Calculated properties

The Hf_In–Zn_In complex in bixbyite In₂O₃ (charge +1, spin 1/2, on the In site with 6 O at a mean 2.19 Å and the In site with 6 O at a mean 2.19 Å, about C1 symmetry, nucleus: In with 6 O at 2.12 to 2.43 Å, 2.43 Å from the atom with the most spin) was studied in hybrid DFT (HSE06) (remark: a lower, rearranged state exists), where its quadrupole coupling eQVzz/h of ¹¹⁵In equals -111 MHz, its field-gradient asymmetry η equals 0.45, its net spin on the atom (in its Voronoi cell) equals -0.004 electrons, its net s spin on the atom (in its PAW sphere) equals -0.007 electrons, its net p spin on the atom (in its PAW sphere) equals -0.005 electrons and its net d spin on the atom (in its PAW sphere) equals 0.006 electrons. Within LAK on r2SCAN geometries, an H atom (neighbours Zn at 1.69 Å (which has 3 O), Zn at 1.72 Å (2 O); nearest O at 2.60 and 2.63 Å) at an O vacancy holding one H (charge -1; as H on metal; the missing O was bonded to 1 Ga and 3 Zn; nearest metals Zn at 1.5 Å, Ga at 1.7 Å, Zn at 2.0 Å, Zn at 2.3 Å and Ga at 3.5 Å) in amorphous In-Ga-Zn oxide (In:Ga:Zn = 1:3:6) (remark: such values missed their lab check, which had only other elements; a learned potential made the glass; metals trap two of the electrons, and in HSE06 such forms are almost never as stable as charge +1) is found to have a quadrupole coupling C_Q of ²H of 0.054 MHz and a field-gradient asymmetry η of 0.33. Within HSE06 on r2SCAN geometries, a Ga atom (bonded to 4 O; 3.18 Å from the defect) at interstitial H (charge -1; as H on metal; nearest metals In at 1.9 Å, In at 2.0 Å, In at 2.3 Å, Ga at 3.2 Å and In at 3.3 Å) in a-In-Ga-O (cation ratio In:Ga = 2:1) (remark: such values missed their lab check; a learned potential made the glass; usually not the lowest form at this charge) is found to have a quadrupole coupling C_Q of ⁷¹Ga of 13.2 MHz. Within hybrid DFT (HSE06), V_O–N complex near the a-HfO₂/a-In₂O₃ interface (2.0 Å into the amorphous HfO2 from interface 1) (remark: one site in one model) is found to have a net spin moment (charge state +1) of 0.00 μB, a length of the N atom's shortest bond, to O (charge state +1) of 1.461 Å and an intrinsic atomic orbital (IAO) charge of the N atom (charge state +1) of -0.56 e. Within DFT (r2SCAN), manganese incorporated on the aluminum sublattice at the Σ5 (210) symmetric tilt grain boundary about [001] in CsCl-type RuAl (2.51 solute atoms per nm²) is found to have a shortest Mn-Ru distance of 2.57 Å, a shortest Mn-Al distance of 2.74 Å, a shortest Mn-Mn distance of 2.98 Å, an expansion normal to the boundary, relative to the clean one of 0.02 Å and a magnetic moment of the Mn solute of 3.35 μB. Within PBE0-D3(BJ)/SMD//B3LYP-D4, aqueous Si-Si bond cleavage of SiH(OH)-Si by water with NH₃ assisting, ten-atom silicon cage capped with H, edge site, as on the (100) face (cluster model) (3 further explicit waters, etchant at 1 mol/L, direct path with no adduct) (remark: this method missed its lab check; the change with temperature is unreliable) is found to have a log10 of the Eyring rate per bond in s⁻¹ (80 °C, 1 mol/L of etchant) of 5.1. Within r2SCAN+rVV10//rev-vdW-DF2, the elementary step IrO₃* + * → IrO₂* + O* on Ir(100) (remark: this method puts whole depositions too far uphill) is found to have a reaction energy (each species adsorbed separately) of -1.13 eV. Ru [Fm-3m, no. 225] (in biaxial tension in (100), equal strains in the plane, free along its normal) was studied in DFT (r2SCAN) (remark: run without spin, though a magnetic state lies lower at the highest stress), where its lowest phonon frequency (over a small supercell's wavevectors without the translations, negative if imaginary, at 4% biaxial strain) equals 1.79 THz. Within rev-vdW-DF2 on r2SCAN+rVV10 geometries, the reaction Si-O + H2 → Si-H + H-O of one molecule with one Si-O bond in boron-doped amorphous silica (4 B per 15 Si, Si₃₀B₈O₇₂ supercell) (at one 1.62 Å bond picked as typical, with the attacked Si bonded to 4 O, and the leaving O to 2 Si at an angle of 136° to the bond) (remark: the same calculation in r2SCAN+rVV10 missed its lab check on reaction energies; the glass is a bond-switching model) is found to have a reaction energy (from the free gas and the empty glass, negative if favourable) of 1.31 eV. H at an interstitial site in amorphous In-Ti oxide (In:Ti = 5:1 at. ratio) (155-atom sample no. 3) was studied in DD-PBE0 (remark: a learned potential made the glass; not checked against measurements), where its transition level below conduction band (+1/-1, between each charge's most stable site, counting only the hydride at -1) equals -0.62 eV and its transition level below conduction band (+1/-1, between each charge's most stable site) equals -0.20 eV. Within HSE06 on r2SCAN geometries, an O atom (bonded to 2 In, 1 Ga and 1 Zn; 2.95 Å from the defect) at an O vacancy holding one H (charge -1; as H on metal; the missing O was bonded to 2 In and 1 Ga; nearest metals Ga at 1.9 Å, In at 2.3 Å, In at 2.3 Å, In at 3.3 Å and In at 3.5 Å) in amorphous mixed oxide of indium, gallium and zinc in the atomic proportions 3:2:1 (remark: such values missed their lab check; a learned potential made the glass; it may ionize in a larger cell; metals trap two of the electrons, and in HSE06 such forms are almost never as stable as charge +1) is found to have a quadrupole coupling C_Q of ¹⁷O of 3.25 MHz. Within hybrid DFT (HSE06), the C_Al–Y_Al complex in alpha-Al₂O₃ [R-3c, no. 167] (charge +2, spin 1/2, about C1 symmetry, nucleus: Y with 6 O at 2.02 to 2.38 Å, part of the defect, 4.23 Å from the atom with the most spin) (remark: the isotropic part lacks core polarization) is found to have a principal ⁸⁹Y hyperfine value (smallest in size) of -2.64 MHz, a principal ⁸⁹Y hyperfine value (middle in size) of -2.69 MHz and a principal ⁸⁹Y hyperfine value (largest in size) of -5.20 MHz. Ga-doped Zn₂SnO₄ (P₄₁₂₂), 6.25% Ga_Zn, 1.5×10²¹ cm⁻³ (periodic array of neutral dopants, site beside 6 O, at the undoped r2SCAN lattice, site symmetry 2, no spin-orbit coupling) was studied in HSE06 on r2SCAN geometries (remark: not checked against measurements; another form is close in energy, and other methods may prefer it), where its Fermi level above the conduction band edge equals 1.436 eV. The N_O–Si_La complex in hexagonal La₂O₃ [P-3m1, no. 164] (charge -2, at a 6-fold site of O, C1 but nearly Cs symmetry, local vibrational mode: the 3rd highest of 3, mainly a stretch of O-Si) was studied in HSE06 at r2SCAN's lattice (remark: its lab check passed, but had no case like this), where its harmonic wavenumber equals 608 cm-1. Within rev-vdW-DF2, the band of the antisymmetric C-H stretch of CH3 bonded to N (the higher in wavenumber of 2 such; 3 modes per cell) at the reacting site after the step S-H* + Hf(NMe2)4 → S-Hf(NMe2)3* + HNMe2 on fully passivated Ge(100)-2×1 with one SH on each dimer atom along one side of the row and one H on each along the other (1.3 nm² cell) (remark: not checked against measurements; the product may have lower forms) is found to have an infrared intensity (per cell, field normal to the surface) of 3.7 km/mol. The reaction O-H* + O-Al(NMe2)2* → (O)2Al(NMe2)* + HNMe2 (later ligand exchange; following O-H* + Al(NMe2)3 → O-Al(NMe2)2* + HNMe2; the grafted Al is bonded to one O and one OH of the surface) on amorphous SiO₂ with a surface OH density of 4.1 nm⁻² (1.45 nm² cell) was studied in HSE06-D3(BJ)//r2SCAN+rVV10 (remark: not checked against measurements; may be largely strain; one patch of a glass that a learned potential made), where its reaction energy (to the separated products) equals 1.42 eV, its reaction energy (to the adsorbed products, before desorption) equals -0.44 eV and its desorption energy of the gaseous product equals 1.86 eV. Within hybrid DFT (HSE06), regular As-As bond + 2 F, near the Al₂O₃/In₀.₅Ga₀.₅As(001) interface, As-terminated (1.2 Å into the In0.5Ga0.5As from interface 1, the upper As-terminated (001) face of In0.5Ga0.5As against Al2O3) (remark: one site in one model; a metastable level; the passivant doesn't stay bonded at the defect; the defect moves or rebonds away from this site; includes a wider rearrangement of the stack; this method missed its lab check) is found to have a transition level above valence band of In0.5Ga0.5As (-1/-2) of 0.37 eV. Within r2SCAN + T-matrix and Boltzmann transport, a Cl_N center in c-BN (neutral, 1e20 defects/cm³) (remark: this method missed its lab check) is found to have a lattice thermal conductivity at 200 K of 724 W/(m K), a lattice thermal conductivity at 400 K of 271 W/(m K) and a lattice thermal conductivity at 600 K of 214 W/(m K). Within rev-vdW-DF2, c-C(CH₃)(SiI₃)CHCHCHCH adsorbed on HfSi(210) with Si termination (cell axes b < c < a) (remark: this method missed its lab check; an adsorbate has partly split; some starts fell apart, so it may be short-lived) is found to have an adsorption energy (negative if bound) of -2.51 eV and a formation energy (against CH4(g), SiH4(g), HI(g) and H2(g)) of 1.88 eV. the aqueous cleavage of the Si-N bond of Si(NH2)2(OH)-NHSiH3 (a cluster model of silicon nitride) by HF2⁻ (no further explicit waters, etchant at 1 mol/L, associative path) was studied in PBE0-D3(BJ)/SMD//B3LYP-D4 (remark: this method missed its lab check; the change with temperature is unreliable; probably overstates the barrier, as another protonated group would leave first; with so few waters the barrier may be far off; ωB97M-V's Si-N barriers are far below those from measured etch rates), where its log10 of the Eyring rate per bond in s⁻¹ (80 °C, 1 mol/L of etchant) equals 1.8. A Cl atom (in Cl4Ta; bonded to Ta; one of 2 alike) of reacted TaCl5 (split into Cl4Ta (on Hf and O) and Cl (on Hf)) on bare monoclinic HfO2(001) (coverage 0.95 per nm²) was studied in HSE06 ΔSCF on r2SCAN+rVV10 geometries (remark: its lab check passed, but had no case like this; the surface is metastable, as it has a lower form; other products may be lower), where its core-level Cl 2p3/2 binding energy (from the vacuum level of the adsorbate-free surface, calibrated to one measured line) equals 204.00 eV. Within r2SCAN+rVV10, a neutral Ga atom on In's site in clean (2×2)-reconstructed InP(111)A surface (1.80 nm² cell) is found to have a mean length of the Ga atom's bonds to the host (in the top atomic layer) of 2.35 Å, a mean length of the Ga atom's bonds to the host (in the third atomic layer) of 2.39 Å and a mean length of the Ga atom's bonds to the host (in the fifth atomic layer) of 2.40 Å. cleavage of the Si-N bond of SiF₂-NH in ring SiF₂NH(SiH₂NH)₃, a cluster model of silicon nitride, by HF plus H₃O⁺ in water (3 further explicit waters, etchant at 1 mol/L, its parts already together, an alternative to the lowest path found, associative path) was studied in PBE0-D3(BJ)/SMD//B3LYP-D4 (remark: this method missed its lab check; ωB97M-V's Si-N barriers are far below those from measured etch rates), where its Gibbs energy barrier at 25 °C (largest rise from the reactants or any minimum reached first) equals 49.3 kJ/mol. A C atom (bonded to 2 H, N and C; C-N 1.51 Å, C-C 1.52 Å) of intact adsorbed Hf(NEtMe)4 on pristine AlN(10-10) (coverage 0.59 per nm²) was studied in HSE06 ΔSCF on r2SCAN+rVV10 geometries (remark: its lab check passed, but had no case like this; partly dissociated, with a bond stretched by over 18%; at best metastable, as a reacted form is lower), where its core-level C 1s binding energy (from the vacuum level of the adsorbate-free surface, calibrated to one measured line) equals 290.24 eV. Within all-electron r2SCAN ΔSCF on r2SCAN+rVV10 geometries, a C atom (bonded to 2 H, N and C) of gaseous ethylamine (EtNH2) (isolated molecule) is found to have a core-level C 1s binding-energy shift (relative to C bonded to 4 H in gaseous CH4) of 0.65 eV. the gas-phase protolysis ScCp2Cl + HBr → ScCp2Br + HCl was studied in collision-limit rate theory on r2SCAN-D4//ωB97X-D3(BJ) (remark: the same calculation in ωB97M-V missed its lab check on rates; no saddle was found, and the real rate may be far lower), where its log10 of an upper bound on the rate constant in cm³ molecule⁻¹ s⁻¹ (100 °C, high-pressure limit) equals -9.8, its log10 of an upper bound on the rate constant in cm³ molecule⁻¹ s⁻¹ (200 °C, high-pressure limit) equals -9.8, its log10 of an upper bound on the rate constant in cm³ molecule⁻¹ s⁻¹ (300 °C, high-pressure limit) equals -9.8 and its log10 of an upper bound on the rate constant in cm³ molecule⁻¹ s⁻¹ (400 °C, high-pressure limit) equals -9.8. An N atom (in C16H40N4Ta, which has no bond to the surface; bonded to C and Ta) of reacted Ta(NtBu)(NEt2)3 (turned into C16H40N4Ta (with H from the slab, with no bond to the surface)) on OH- and NH-covered beta-phase Si₃N₄(0001) (6.0 and 6.0 per nm², respectively) (coverage 0.67 per nm²) was studied in PBEsol ΔSCF on r2SCAN+rVV10 geometries (remark: not checked against measurements; the surface is metastable, as it has a lower form; other products may be lower), where its core-level N 1s binding-energy shift (relative to N bonded to C and Ta in gaseous Ta(NtBu)(NEt2)3) equals 1.22 eV. Within BEEF-vdW on rev-vdW-DF2 geometries, an ordered monolayer of the phosphonic acid C18H39O3P (R-PO(OH)2 → RPO3H* + H*, R = octadecyl, H* on a surface anion) on clean RuO₂(110) (2.55 molecules per nm², 1 per cell) (remark: this kind of calculation missed its lab check; r2SCAN+rVV10's magnetism here may be an artefact; such changes were mostly too negative; without spin, though the layer may be magnetic) is found to have a change in work function on coating of -0.62 eV. Within binary-encounter-Bethe (BEB) theory on G0W0 levels//ωB97X-D3(BJ), gaseous ZnMe(NCO) (name: (isocyanato)(methyl)zinc) (remark: not checked against measurements) is found to have an electron-impact ionization rate coefficient (Maxwellian electrons, kT = 2 eV) of 1.7e-16 m³/s, an electron-impact ionization rate coefficient (Maxwellian electrons, kT = 3 eV) of 1.6e-15 m³/s, an electron-impact ionization rate coefficient (Maxwellian electrons, kT = 5 eV) of 1.1e-14 m³/s and an electron-impact ionization rate coefficient (Maxwellian electrons, kT = 10 eV) of 6.4e-14 m³/s. A Zn atom (bonded to 4 O; 3.91 Å from the defect) at an O vacancy holding one H (charge +1; as H on metal; the missing O was bonded to 4 Zn; nearest metals Zn at 1.8 Å, Zn at 1.9 Å, Zn at 2.6 Å, Zn at 2.7 Å and Zn at 3.1 Å) in a-Ga-Zn-O (cation ratio Ga:Zn = 1:5) was studied in DFT (r2SCAN) (remark: not checked against measurements; a learned potential made the glass; without the cell's charged background, about 0.2 eV higher per unit of positive charge; with the core hole its sign may differ), where its initial-state Zn 1s binding-energy shift (relative to its element's mean in the defect-free film) equals 0.26 eV and its initial-state Zn 1s binding-energy shift (relative to the same atom without the defect) equals -0.10 eV. Within HSE06 at r2SCAN's lattice, a Na_Ga center in wurtzite GaN (charge -2, C3v symmetry, local vibrational mode: the 3rd highest of 7, mostly of atoms other than the defect's Na, 2-fold degenerate) (remark: may lie within the host's longitudinal optical band) is found to have a harmonic wavenumber of 770 cm-1. Within r2SCAN+rVV10, the band of the Si-H stretch of SiH bonded to three Si (4 modes per cell) at the reacting site after the step SiCl4(g) → SiCl3* + Cl* (at two bonded surface atoms (bare Si and bare Si)) on Si(110) with adsorbed H covering the rest of the surface (1.3 nm² cell) (remark: the product may have lower forms) is found to have a mean length of the stretching bonds of 1.487 Å and a Cartesian force constant between the bond's two atoms (along the bond) of 16.4 eV/Å².